Calculations on a polar o-phase (Pca21) ZrO₂ (101) film with 8 layers of metal ions and vacuum on both sides (polar axis ∥ c, biaxial strain ε = +3%, 1 × (OH⁻ on the +P face, H⁺ on the −P face) added per 39 Å² surface cell) with one-shot HSE06 on r²SCAN+rVV10 orbitals and geometries (remark: not checked against measurements; sensitive to the arrangement of H; the k-mesh can miss a band edge) yield an ionization potential E_vac − E_VBM at the positively polarized surface of 7.79 eV, an ionisation potential at the negatively polarised face of 6.23 eV, an EA of the positively polarized surface of 3.11 eV, a depth of the conduction band minimum below the vacuum level of the negative polar face of 1.55 eV and a computed energy gap (counting any surface states) of 4.68 eV.
Calculations on a polar o-phase (Pca21) Hf₀.₅Zr₀.₅O₂ (010) film with 8 layers of metal ions and vacuum on both sides (polar axis c, Hf and Zr in alternate planes, in-plane lattice relaxed, with areas as cut, bare) with one-shot HSE06 on r²SCAN+rVV10 orbitals and geometries (remark: not checked against measurements; the k-mesh can miss a band edge) yield an ionisation energy (mean of both faces) of 8.18 eV, a mean electron affinity of the two faces of 2.84 eV and a computed energy gap (counting any surface states) of 5.34 eV.
With one-shot HSE06 on r²SCAN+rVV10 orbitals and geometries, we obtain for a vacuum-separated HfO₂ (211) slab containing 5 cation planes and constructed from the antipolar orthorhombic structure (space group Pbca) (10.0 x 5.2 x 5.0 Å reference cell for hkl, uncovered surfaces) (remark: this method missed its lab check; the k-mesh can miss a band edge) an E_vac − E_VBM(bulk) averaged over both surfaces of 8.36 eV.